Computed values

r²SCAN+rVV10 predicts that a slab model of the monoclinic HfO2 (111) surface (P21/c, free-standing, 5 cation layers) (double-sided H2O adsorption, 2 per side per 49 Å² cell) (remark: not checked against measurements) has a mean bond length of O bound to 2 cations (at the surface) of 2.06 Å, a mean Bader charge of O bound to 2 cations (at the surface) of -1.31 e, a mean bond length of O bound to 3 cations (at the surface) of 2.12 Å, a mean Bader charge of O bound to 3 cations (at the surface) of -1.32 e, a mean bond length of O bound to 4 cations (at the surface) of 2.19 Å and a mean Bader charge of O bound to 4 cations (at the surface) of -1.35 e.
r²SCAN+rVV10 gives a slab model of the orthorhombic Pca21 Hf0.5Zr0.5O2 (100) surface (free-standing, 6 cation layers) (clean 2×1 slab, polar axis along c, alternating Hf/Zr layers) (remark: not checked against measurements) a mean bond length of O bound to 2 cations (at the polarization's positive face) of 2.02 Å, a mean Bader charge of O bound to 2 cations (at the polarization's positive face) of -1.27 e, a mean bond length of O bound to 3 cations (at the polarization's positive face) of 2.08 Å, a mean Bader charge of O bound to 3 cations (at the polarization's positive face) of -1.31 e, a mean bond length of O bound to 4 cations (at the polarization's positive face) of 2.23 Å and a mean Bader charge of O bound to 4 cations (at the polarization's positive face) of -1.34 e.